DFT results

0.25 ML O(hcp)/Ru(0001)-(2×2), N atom (bonded to 3 C and Al) of intact adsorbed AlH3(NMe3), at a coverage of 0.99/nm² by r2SCAN ΔSCF on r2SCAN+rVV10 geometries (remark: not checked against measurements; at best metastable, as a reacted form is lower) -> initial-state part of the N 1s shift (relative to N bonded to 3 C and Al in gaseous AlH3(NMe3), after adding the adsorbate-free surface's work function) 0.36 eV